With DFT (PBEsol), we obtain for a surface step running in the [011] direction on the (100) facet with aluminum termination of ruthenium aluminide [Pm-3m, No. 221] (unreconstructed, one layer high, from the vicinal (2 -1 1) surface with terraces 4.2 Å wide, second lowest-energy edge termination in PBEsol at midway chemical potentials, whose least coordinated atom is Al with 4 neighbours, with 1 more Al atom per period than the crystal and its terraces would have, for the Al atom with 8 neighbours within 3.09 Å) a z − z_bulk (z along the outward normal of the vicinal surface) of -0.15 Å and an average change from bulk in the lengths of bonds to neighboring atoms of -2.7 %.